## bismuth gallium fluoride (BiGaF6) (#148)
GAM results
remark: doubtful: it includes the strain energy of another functional's geometry
ΔH_f: -2.67 eV atom⁻¹